According to HSE06-D3(BJ)//r2SCAN+rVV10, the reaction O-H* + Hf(NMe2)4 → O-Hf(NMe2)3* + HNMe2 (Hf(NMe2)4 = tetrakis(dimethylamido)hafnium) at a full inhibitor layer of HCOOH (bound by HCOOH + OH* → CHO2* + H2O; 4.1 per nm²), less one molecule per cell, on amorphous SiO2 with 4.1 OH per nm² (1.45 nm² cell) (remark: not checked against measurements; from a constrained structure, not a true saddle; one patch of a glass that a learned potential made; the slab has a lower form) has an E_TS relative to the separated reactants of -0.83 eV and an energy barrier with respect to the adsorbed state of 0.16 eV.
At the rev-vdW-DF2//r2SCAN+rVV10 level, the reaction [C2H3O2]* + Hf(NMe2)4 → NMe2* + [C2H3O2]Hf(NMe2)3* (Hf(NMe2)4 = tetrakis(dimethylamido)hafnium) at a full inhibitor layer of acetic acid (bound by AcOH → C2H3O2* + ½ H2; 7.6 per nm²), less one molecule per cell, on clean (0001) facet of Ru (surface cell area 1.57 nm²) (remark: not checked against measurements) shows an E_TS relative to the separated reactants of 1.86 eV and an energy barrier with respect to the adsorbed state of 2.38 eV.
According to rev-vdW-DF2//r2SCAN+rVV10, the reaction Hf(MeCp)2Me(OMe) → C14H19HfO* + H* (by C-H scission; Hf(MeCp)2Me(OMe) = methoxo(methyl)bis(methylcyclopentadienyl)hafnium) at a full inhibitor layer of butylphosphonic acid (bound by BuPO3H2 → PC4H10O3* + ½ H2; 5.4 per nm²), less one molecule per cell, on bare W(110) (1.48 nm² cell) (remark: not checked against measurements; from a constrained structure, not a true saddle; the reference layer relaxed to a lower form) has an E_TS relative to the separated reactants of 4.27 eV, an energy barrier with respect to the adsorbed state of 4.85 eV and a change in transition-state energy on inhibition, inhibited minus uninhibited, most favourable site on each surface of 6.67 eV.